Calculated properties

## gas-phase dissociative electron attachment e⁻ + Pt(MeCp)Me2(NH2) → PtMe2(NH2) + MeCp⁻
PBE0-D3(BJ)//ωB97X-D3(BJ) results
remark: not checked against measurements
reaction threshold energy from thermochemistry at 0 K: 0.93 eV

## gas-phase dissociative electron attachment e⁻ + PhCF3 → Ph⁻ + CF3, parent molecule: trifluoromethylbenzene
CCSD(T)//ωB97X-D3(BJ) results
remark: not checked against measurements
reaction threshold energy from thermochemistry at 0 K: 3.64 eV

## gas-phase dissociative electron attachment e⁻ + Co(C2Me2)(CO)2(NO) → Co(C2Me2)(CO)2⁻ + NO, C2Me2: 2-butyne
PBE0-D3(BJ)//ωB97X-D3(BJ) results
remark: not checked against measurements; the double hybrid and the other functionals disagree
reaction threshold energy from thermochemistry at 0 K: -0.33 eV

## the gas-phase dissociative ionization e⁻ + WMe5 → WMe4⁺ + CH3 + 2 e⁻
CCSD(T)//ωB97X-D3(BJ) results
remark: not checked against measurements
reaction threshold energy from thermochemistry at 0 K: 8.47 eV

## polar dissociation of an isolated ZrCl₄(C₂H₄) molecule to ZrCl₃(C₂H₄)⁺ and Cl⁻ by electron impact
CCSD(T)//ωB97X-D3(BJ) results
remark: not checked against measurements
reaction threshold energy from thermochemistry at 0 K: 7.68 eV

## the gas-phase dissociative ionization e⁻ + SiMe(NMe2)2 → SiMe(NMe2) + NMe2⁺ (rearranged) + 2 e⁻
CCSD(T)//ωB97X-D3(BJ) results
remark: not checked against measurements
reaction threshold energy from thermochemistry at 0 K: 7.96 eV

## the gas-phase dissociative ionization e⁻ + As(iPr)3 → As(iPr)2 + iPr⁺ + 2 e⁻
PBE0-D3(BJ)//ωB97X-D3(BJ) results
remark: not checked against measurements
reaction threshold energy from thermochemistry at 0 K: 9.69 eV

## gas-phase dissociative electron attachment e⁻ + Sc(OH)(OEt)2 → Sc(OEt)2 + OH⁻
ωB97M-V//ωB97X-D3(BJ) results
remark: not checked against measurements
reaction threshold energy from thermochemistry at 0 K: 3.69 eV

## gas-phase dissociative ionization e⁻ + Pt(CO)2(PMe3) → Pt(CO)2⁺ + PMe3 + 2 e⁻
ωB97M-V//ωB97X-D3(BJ) results
remark: not checked against measurements; far from the other functionals
reaction threshold energy from thermochemistry at 0 K: 10.10 eV

## gas-phase dissociative electron attachment e⁻ + GeMe3(dmp) → GeMe3⁻ + dmp, dmp: 3-dimethylaminopropyl
r2SCAN-D4//ωB97X-D3(BJ) results
remark: not checked against measurements
reaction threshold energy from thermochemistry at 0 K: 1.90 eV

## gas-phase ion-pair formation e⁻ + MgCl(NEtMe) → Mg(NEtMe)⁺ (rearranged) + Cl⁻ + e⁻
r2SCAN-D4//ωB97X-D3(BJ) results
remark: not checked against measurements
reaction threshold energy from thermochemistry at 0 K: 7.92 eV

## gas-phase dissociative ionization e⁻ + BCl2(acac) → BCl(acac)⁺ + Cl + 2 e⁻, acac: acetylacetonato
CCSD(T)//ωB97X-D3(BJ) results
remark: not checked against measurements
reaction threshold energy from thermochemistry at 0 K: 9.52 eV